Computed values

Compound  Symmetry  Theory  DOS within ~0.2 eV of EF [states/eV per atom]
HfTiSe4  Cmmm  DFT-r2SCAN  0.086